* HfZr2PtAu2Al3 (Amm2, orthorhombic): SevenNet-0 (machine-learned potential) G_H 20.53 GPa, aggregate Young's modulus Y (VRH) 58.53 GPa, isotropic Poisson ratio (VRH) 0.426, polycrystalline P-wave velocity 3.932 km/s, transverse elastic wave velocity in the polycrystal 1.415 km/s, Debye temperature from elastic constants 180.8 K
* CuCdAlSe3 (Cm, monoclinic): optB88-vdW calculated smallest direct gap 0.288 eV
* PbSn2Se3 (P-3m1, trigonal): HSE06 calculated E_g 0.00 eV
* Ag4TeF2 (I4/mmm, tetragonal): LDA calculated smallest direct gap 2.145 eV
* MnPd3Cu4 (Immm, orthorhombic): LDA density of states within about 0.2 eV of the Fermi energy 0.341 states/eV per atom, electron spin polarization in an energy window around E_F -22.92 %, largest single-site spin moment (m_max) 3.770 μ_B
* Mg2HgC3N6 (C2/m, monoclinic): PBEsol softest optical mode frequency at q = 0 (negative if unstable) 80.63 1/cm
* ordered Sn0.4Ge0.6Te (Immm, orthorhombic): PET-OMAD-S (machine-learned potential) average volume per atom 27.7 A^3/atom
* ReCoIn (I4mm, tetragonal): LDA average volume per atom 14.3 A^3/atom
* C22H2F10O2Se3 (P-1, triclinic): MS1 (remark: doubtful) CBM effective mass 6.38 m₀
* Ba2Sc2O5 (C2/m): HSE06 calculated E_g 5.19 eV
* In4C2SSe (I-4, tetragonal): SOGGA single-crystal elastic constant C13 70.15 GPa, single-crystal elastic constant C33 109.1 GPa, single-crystal elastic constant C44 51.01 GPa, isotropic Poisson ratio (VRH) 0.315, polycrystalline P-wave velocity 4.733 km/s, transverse elastic wave velocity in the polycrystal 2.461 km/s
* CeRuBiO (P4/nmm): PBEsol average volume per atom 18.9 A^3/atom
* Ag5F4Cl (I4/m, tetragonal): r2SCAN onset of the high-absorption region (α ≥ 10/μm) 2.568 eV, optical reflectivity at a wavelength of 589 nm 16.45 %, real refractive index (589 nm) 2.353, extinction coefficient k at 589 nm 0.150, real refractive index (193 nm) 1.709, extinction coefficient k at 193 nm 0.720
* V4Pt (Fmmm, orthorhombic), at a pressure of 12 GPa: r2SCAN Debye temperature from elastic constants 355.2 K
* In4NSb3 (R3m, rhombohedral): HSE06 density of states within about 0.2 eV of the Fermi energy 0.123 states/eV per atom
* CaAg2CuF8 (I-4, tetragonal): SevenNet-l3i5 (machine-learned potential) heat of formation -1.87 eV/atom
* Ti5Pb (Cmmm, orthorhombic), -0.5% (001) biaxial strain: PBEsol density of states within about 0.2 eV of the Fermi energy 1.278 states/eV per atom, strain energy 0.431 meV/atom, average in-plane stress (tensile positive) -0.533 GPa
* MnFe3 (Pmma, orthorhombic), +3% [100] uniaxial strain: PBEsol+DMFT largest long-lived d-shell local moment in the paramagnetic state 1.720 μ_B, maximum equal-time d-shell moment 2.573 μ_B
* RhCo2Ni8 (C2/m, monoclinic), -2.4% (010) biaxial strain: vdW-DF-cx density of states within about 0.4 eV of the Fermi energy 1.343 states/eV per atom, electron spin polarization in an energy window around E_F -50.64 %, largest single-site spin moment (m_max) 1.649 μ_B
* Ta2SiSeTe (P3m1): rev-vdW-DF2 (remark: without LO-TO splitting) highest optical phonon frequency at Γ 424 1/cm
* TaHf7N4 (P3m1, trigonal), +0.8% (0001) biaxial strain: r2SCAN density of states within about 0.4 eV of the Fermi energy 0.517 states/eV per atom, strain energy 2.487 meV/atom, average in-plane stress (tensile positive) 3.337 GPa
* LaCoGeN (P4/nmm, tetragonal): MACE-MPA-0 (machine-learned potential) G_H 51.79 GPa, aggregate Young's modulus Y (VRH) 135.2 GPa, single-crystal elastic constant C11 158.8 GPa, single-crystal elastic constant C12 72.48 GPa, single-crystal elastic constant C13 99.94 GPa, single-crystal elastic constant C33 202.3 GPa
* CsReCl6 (R-3m, rhombohedral), at a pressure of 1 GPa: r2SCAN net spin moment 0.25 Bohr magnetons per atom
* thortveitite-type In2Si2O7: PBEsol CBM effective mass 0.35 m₀